Computed values

V_O in TiN(111)/a-HfO$_{2}$/TiN(111) with 5.2×10¹⁴ cm⁻² extra O, amorphous HfO$_{2}$ region, 3.6 Å away from the last atomic plane of the electrode at interface 1, bonded to 4×Hf, 8.6×10¹³ cm⁻²
functional: HSE06
remark: one site in one model; includes a false magnetism of the electrode
number of electrons donated to the metal gate by the defect, Bader partitioning: 0.11
nearest Hf-Hf distance spanning the vacancy: 3.05 angstrom

O vacancy in an orthorhombic-phase Hf$_{0.5}$Zr$_{0.5}$O$_{2}$ stack with TiN(111) top and bottom electrodes and an additional 5.6 O atoms/nm², 6.3×10¹³ defects/cm² in orthorhombic Hf$_{0.5}$Zr$_{0.5}$O$_{2}$, on sites bonded to 2 Hf and 2 Zr, 4.0 Å from the electrode's outermost atomic layer at interface 2
functional: r2SCAN
remark: one site in one model
number of electrons donated to the metal gate by the defect, Bader partitioning: 0.00
d$_{min}$(Zr–Hf) across the vacancy: 3.38 angstrom